DFT-r2SCAN run on Sc16O23(O2) [P1], no spin finished: mass density = 3.85 g/cc, atomisation energy per atom = 7.04 eV/atom
r²SCAN+rVV10 run on MgRu3Sb3 [P2/m] finished: enthalpy of formation = -0.1 eV/atom
DFT-r2SCAN run on Sc4SnO [C2/c] finished: enthalpy of formation = -1.3 eV/atom
DFT-r2SCAN run on In2SnTe [Pmma], (111) slab finished: E_surf = 0.3 J/m^2
DFT-r2SCAN run on BaSr3Pt3Au2 [Cmcm] finished: mass density = 9.32 g/cc, atomisation energy per atom = 4.30 eV/atom, total DOS at the Fermi energy = 0.307 per eV per atom
DFT-r2SCAN run on Ca3Y2Sb4 [P212121] finished: mass density = 4.82 g/cc, energy above the convex hull of competing phases = 26 meV atom⁻¹, atomisation energy per atom = 4.03 eV/atom
DFT-r2SCAN run on BaGdTe2 [P63/mmc] finished: modulus of elasticity in shear = 23 GPa, Young's modulus of elasticity = 58 GPa
r²SCAN+DMFT at 600 K with a fixed double counting run on Fe6SiB [P21/m], double counting: fixed, bands: r2scan, kelvin: 600 finished: proportion of states on the magnetic ions at the poorer edge of the DMFT band gap, defined as 0 if the gap is absent or set by a broad band = 0.00 %